{"formula": "Sc2TiRh5B2", "sg": "P4/mbm", "xc": "r2SCAN", "ΔHf [eV atom⁻¹]": -0.94}